Simulation summary

Compound & Symmetry & Method & Result \\
\hline
Y3Pt2ZnIn3 & P-62m & r²SCAN & C11 160 GPa; C12 52.3 GPa; C13 82.0 GPa; C33 112 GPa; C44 60.5 GPa \\
Fe2Al9Si4O24 & C2/m, monoclinic & r2SCAN+U & C11 312 GPa; C12 148 GPa; C13 135 GPa; C22 369 GPa; C23 78.7 GPa; C33 373 GPa \\
Na5AgGe2S7 & C2/c, monoclinic & r²SCAN & C46 -2.3 GPa \\
Ba2Ca3Al3Ge4 & P-62m, hexagonal & r²SCAN & C11 73.6 GPa; C12 36.0 GPa; C13 15.4 GPa; C33 110 GPa; C44 25.3 GPa \\
Ca2AgAu2Zn & Ibam & r²SCAN & C44 24.2 GPa; C55 16.3 GPa; C66 25.0 GPa \\
Ca4Pd2Ag5 & P2/m, monoclinic & r²SCAN & C44 25.9 GPa; C55 16.7 GPa; C66 23.7 GPa; C15 -7.1 GPa; C25 1.0 GPa; C35 -0.5 GPa \\
Ca2ZnRhO6 & C2/m, monoclinic & r²SCAN & C11 231 GPa; C12 93.2 GPa; C13 126 GPa; C22 231 GPa; C23 108 GPa; C33 247 GPa \\
HfNiRuGa & F-43m, cubic & r²SCAN & C11 205 GPa; C12 180 GPa; C44 85.6 GPa \\
LiNdGeO4 & Pbcn, orthorhombic & r²SCAN & C11 259 GPa; C12 100 GPa; C13 87.6 GPa; C22 196 GPa; C23 89.1 GPa; C33 231 GPa \\
MgTa2O6 & Pbcn & r²SCAN & C11 241 GPa; C12 113 GPa; C13 119 GPa; C22 235 GPa; C23 86.4 GPa; C33 296 GPa \\
LaY2Ag3 & P4/mmm & r²SCAN & C11 86.3 GPa; C12 55.0 GPa; C13 53.9 GPa; C33 93.4 GPa; C44 28.0 GPa; C66 33.5 GPa \\
molybdenum oxytrifluoride (MoOF3) & Cm, monoclinic & r2SCAN+U+rVV10 & C11 176 GPa; C12 10.1 GPa; C13 110 GPa; C22 49.0 GPa; C23 10.5 GPa; C33 179 GPa \\
KAu(NO3)4 & P21/c & r²SCAN & C46 -2.3 GPa \\
ZnBeTe2 & Cm, monoclinic & r2SCAN+rVV10 & C11 104 GPa; C12 28.2 GPa; C13 37.6 GPa; C22 100 GPa; C23 35.6 GPa; C33 96.8 GPa \\
ZrAu4Al3 & R-3m, rhombohedral & r²SCAN & C11 225 GPa; C12 121 GPa; C13 111 GPa; C33 145 GPa; C44 21.4 GPa; C14 -25.9 GPa \\
Ba2GeSe & Cmcm, orthorhombic & r2SCAN+rVV10 & C44 11.5 GPa; C55 40.9 GPa; C66 16.6 GPa \\
Y6Cu2Al & Immm, orthorhombic & r²SCAN & C44 31.8 GPa; C55 23.0 GPa; C66 32.5 GPa \\
CsV2SbO8 & P21/c, monoclinic & r²SCAN & C46 -1.2 GPa \\
ZnAl14Si & Amm2, orthorhombic & r²SCAN & C44 32.8 GPa; C55 27.8 GPa; C66 31.6 GPa \\
C5H8NO4Tl & P21 & r2SCAN+rVV10 & C44 6.0 GPa; C55 5.8 GPa; C66 12.4 GPa; C15 3.6 GPa; C25 -0.1 GPa; C35 5.5 GPa \\
C10H12N2O2 & P-1, triclinic & r2SCAN+rVV10 & C45 -6.1 GPa; C46 1.0 GPa; C56 -1.3 GPa \\
CaPtZn2Si & Imm2, orthorhombic & r²SCAN & C44 40.8 GPa; C55 37.0 GPa; C66 27.2 GPa \\
AsTeSe4 & C2/m, monoclinic & r2SCAN+rVV10 & C44 26.4 GPa; C55 11.3 GPa; C66 6.4 GPa; C15 -0.7 GPa; C25 1.4 GPa; C35 -12.2 GPa \\
La5Sc3 & Cmmm, orthorhombic & r²SCAN & C44 29.3 GPa; C55 28.3 GPa; C66 25.9 GPa \\
CrPt2Si3 & Pmc21, orthorhombic & r²SCAN & C44 44.3 GPa; C55 102 GPa; C66 139 GPa \\
Na2RuO3 & C2/c & r²SCAN & C11 224 GPa; C12 72.5 GPa; C13 55.3 GPa; C22 235 GPa; C23 49.8 GPa; C33 166 GPa \\
ZnFe2V3O11 & P-1 & r2SCAN+U & C44 34.1 GPa; C55 26.6 GPa; C66 42.2 GPa; C14 -2.0 GPa; C15 7.5 GPa; C16 -5.1 GPa \\
CsFeBP2O8(OH) & P21/c, monoclinic & r2SCAN+U & C46 21.6 GPa \\
Gd5Mo2O12 & P1, triclinic & r2SCAN+U & C45 0.0 GPa; C46 1.4 GPa; C56 7.0 GPa \\
K2Mo2O7 & P-1 & r²SCAN & C45 3.5 GPa; C46 -3.3 GPa; C56 -7.1 GPa \\
Hf3FeAl3Si2 & P-62m, hexagonal & r²SCAN & C11 225 GPa; C12 88.4 GPa; C13 94.8 GPa; C33 248 GPa; C44 124 GPa \\
MnV3Sb2(PO4)6 & P1, triclinic & r2SCAN+U & C44 27.7 GPa; C55 27.1 GPa; C66 46.0 GPa; C14 1.2 GPa; C15 4.3 GPa; C16 -2.0 GPa \\